Task: estimate the HSE06 result for Cl_O in amorphous In-Ga oxide (In:Ga = 1:2) (O site originally coordinated by four Ga atoms at 1.88, 1.94, 2.03 and 2.07 Å) (remark: a learned potential made the glass; not checked against measurements; one site in one model; includes a lasting rearrangement of the glass).
Answer: reaction energy of filling the O vacancy (negative if favourable) (from ½Cl2, charge 0 when empty and +1 when filled, Fermi level at the conduction band minimum) -0.62 eV and reaction energy of filling the O vacancy (negative if favourable) (from ½Cl2, charge +2 when empty and +1 when filled, Fermi level at the conduction band minimum) -0.93 eV